Computed values

Task: estimate the DFT (PBEsol) result for Na2Cu2BrClI2 in P3m1, #156 (periodic 1/1 multilayer).
Answer: mh* (harmonic average over directions) 0.602 m0

Q: What does optB86b-vdW+U give for Zn2HfSnO6 in R3, #146 (periodic 1/1 multilayer) (remark: doubtful)?
A: The mh* (harmonic average over directions) is 1.886 m0.